DFT results

| crystal | space group | case | functional | remark | result |
|---|---|---|---|---|---|
| InAl2PSb2 | #44 | - | HISS | - | theoretical electronic band gap 1.8 eV |
| SnGeS2 | Pmc21 | 1 + 1 superlattice | r2SCAN+rVV10 | - | volume per atom 23 A^3/atom |
| Cs2MnCdBr6 | #164 | 1:1 superlattice | LDA+U | - | net spin moment 0.5 μ_B/atom |
| YLuNb2O8 | #2 | 2:2 superlattice | MACE-MPA-0+D3(BJ) (machine-learned potential) | - | formation enthalpy -3.3 eV atom⁻¹ |
| BaSrHgSn | #123 | 1:1 superlattice | r²SCAN | - | volume per atom 35 A^3/atom |
| CoNiInSb | Pmn21 | - | PBEsol | - | volume per atom 17 A^3/atom |
| Mn2CoIrPt4 | P4/mmm | 1 + 1 superlattice | PBEsol | - | formation enthalpy -0.2 eV atom⁻¹ |
| Ga2AlInSe2S2 | #156 | 2:2 superlattice | SevenNet-0+D3(BJ) (machine-learned potential) | - | formation enthalpy -0.7 eV atom⁻¹ |
| RbKH2S2O6 | #2 | 2:2 superlattice | B3LYP | doubtful: differences from other cells or methods may come from unequal k-meshes, smearings or other settings | theoretical electronic band gap 6.8 eV |
| ordered Zr2Si0.5Ge0.5 | #127 | 2:2 superlattice | PBEsol | - | incompressibility 132 GPa |
| TaTiSi4 | #22 | 1:1 superlattice | PET-OMat-S (machine-learned potential) | - | volume per atom 14 A^3/atom |
| PdPbSe | #29 | - | HSE06 | - | theoretical electronic band gap 0.0 eV |
| Ba2Ca4SeTe5 | #12 | - | r²SCAN | doubtful | m_e* 0.38 mₑ |
| Hf4RuRh3 | #38 | - | PET-OMat-S (machine-learned potential) | - | Debye temperature Θ_D from the average sound velocity 278.4 K |
| Zr2WSi2 | #127 | - | r²SCAN | - | formation enthalpy -0.8 eV atom⁻¹ |
| YbPtPb2 | #123 | - | rVV10+SOC | - | formation enthalpy -0.3 eV atom⁻¹ |
| SrMgPF | #129 | - | HSE06 | - | lattice constant a 4.182 Å; unit-cell parameter c 9.092 Å; crystallographic density D_x 3.381 g/cc; average distance from each atom to its closest neighbor 2.536 Å; Mg–neighbour distance averaged over the 4 closest atoms 2.575 Å |
| MnVRh2 | #123 | 3:3 superlattice | HSE06 | not the ground state; doubtful: it includes the strain energy of another functional's geometry | formation enthalpy -0.4 eV atom⁻¹ |
| ordered AgBr0.5I0.5 | - | 2D slab, double layer, interlayer rotation 180°, I at the Ag top site | LDA | doubtful | electron affinity χ 5.1 eV |
| Co4LiGaGe2 | #123 | 1:1 superlattice | LDA | - | N(E) within ~0.4 eV of E_F 0.608 states/eV per atom |
| FeRuSi4 | #123 | 1:1 superlattice | PBEsol | - | theoretical electronic band gap 0.0 eV |
| ordered Zr0.5Ti0.5O2 | #119 | 1:1 superlattice | PBEsol | - | volume per atom 13 A^3/atom |
| Ag2BiSb | Pma2 | 2 + 2 superlattice | r²SCAN | - | theoretical electronic band gap 0.0 eV |
| CsRbHfF4Br2 | P2/m | 2 + 2 superlattice | r²SCAN | - | Cs–neighbour distance averaged over the 4 closest atoms 3.018 Å; Rb–neighbour distance averaged over the 4 closest atoms 2.933 Å |